## gaseous PH(tBu), name: (tert-butyl)hydridophosphorus
binary-encounter-Bethe (BEB) theory on Hartree-Fock orbitals with an ωB97M-V threshold results
remark: not checked against measurements
total electron impact ionisation cross-section at 10 eV: 0.229 Å²
total electron impact ionisation cross-section at 12 eV: 0.787 Å²
total electron impact ionisation cross-section at 15 eV: 2.16 Å²
total electron impact ionisation cross-section at 20 eV: 5.42 Å²
total electron impact ionisation cross-section at 30 eV: 10.2 Å²
total electron impact ionisation cross-section at 50 eV: 13.9 Å²

## reaction Si2H6* → 2 SiH3* on Si-terminated tetragonal MoSi2(112) precovered with 16.9 Si per nm², surface cell area 1.24 nm²
harmonic transition-state theory on r2SCAN+rVV10//rev-vdW-DF2 results
remark: the same calculation in rev-vdW-DF2 missed its lab check on clean surfaces' barriers; the surface itself rearranges; the layer rearranges into a lower form than its reference; the layer has a lower arrangement that the search missed; counts from the reactant's rearranged layer
log10 of the forward rate constant in s⁻¹ at 200 °C: 2.9
log10 of the forward rate constant in s⁻¹ at 300 °C: 4.4
log10 of the forward rate constant in s⁻¹ at 400 °C: 5.5
base-10 logarithm of the per-site reverse rate constant in s⁻¹ at 300 °C and unit coverages: -10.2

## amorphous InGaZnO$_{4}$ cooled from the melt at 3 K/ps, Ga atom (bonded to 5 O; 2.31 Å from the defect) at an O vacancy holding two H (charge 0; as two H on metals; the missing O was bonded to 3 In and 1 Zn; nearest metals Zn at 1.9 Å, In at 2.2 Å, In at 2.2 Å, In at 2.3 Å and Ga at 3.1 Å)
LAK on r2SCAN geometries results
remark: such values missed their lab check; a learned potential made the glass
⁷¹Ga quadrupole coupling C_Q (eQV_zz/h): 18.5 MHz

## clean Si(001)-2×1, with one Sb atom in the nearest like top site that isn't bonded to the site, reaction SiH2Cl2(g) → SiHCl2* + H* (dissociative adsorption) at the two atoms of one dimer (bare Si and bare Si), 2.36 nm² cell
r2SCAN+rVV10 results
R(Si-Si) in the transition-state geometry, new bond: 2.89 Å
transition-state interatomic distance of the H–Si bond made in the reaction: 1.67 Å
d(Si–H) at the TS (bond cleaved): 1.61 Å
ν$_{i}$(TS), lower bound: 90 cm^-1

## β-gallium oxide (C2/m), Ni interstitial, lowest-energy structure on the migration pathway
HSE06 results
remark: a rival form or path lies close; the supercell may bias an open shell's anisotropy; not checked against measurements
lowest principal elastic dipole moment at charge +2 and E$_{F}$ = E$_{v}$ (positive sign: defect expands the lattice): 12.4 eV
intermediate principal value of the force dipole tensor (elastic dipole, positive for dilation of the crystal) in the +2 charge state, E$_{F}$ at the valence band top: 18.7 eV
largest eigenvalue of the defect force-dipole tensor at charge +2, with the Fermi level at the valence band edge (positive when the defect expands the lattice): 20.3 eV

## gaseous RhCl(CO), name: carbonylchlororhodium
ωB97M-V without VV10//ωB97X-D3(BJ) results
remark: a ground state's spin is unsure
total dipole moment: 4.21 D

## aqueous oxidation of the Si-Si bond of SiH2(OH)-SiH2CH3 (a cluster model of carbon-doped silicon) by H2O2, with 3 extra water molecules treated explicitly, 1 mol L⁻¹ etchant, oxidation via a multistep mechanism
PBE0-D3(BJ)/SMD//B3LYP-D4 results
remark: this method missed its lab check
Δ‡G at 25 °C (greatest increase from the reactants or any preceding local minimum): 97.8 kJ mol⁻¹
log10 k (Eyring, per bond, k in s⁻¹, 25 °C, 1 M etchant): -4.3

## the aqueous cleavage of the Ti-O bond of Ti(OH)2F-OTi(OH)3 (a cluster model of TiO2) by H3PO4, 3 further explicit waters, etchant at 1 mol/L, a path on which the metal first binds the new group
ωB97M-V/C-PCM//B3LYP-D4 results
remark: this method missed its lab check; the change with temperature is unreliable; rough, as its top isn't a saddle; the metal has fewer neighbors than in many solids, so may react far more easily than its film; the metal may hold too few waters; ωB97M-V's barriers on metals are below measured ones; forms with a further bridge, which can be much lower, were left out
log10 k (Eyring, per bond, k in s⁻¹, 80 °C, 1 M etchant): 3.7
log10 k (Eyring, per bond, k in s⁻¹, 160 °C, 1 M etchant): 5.4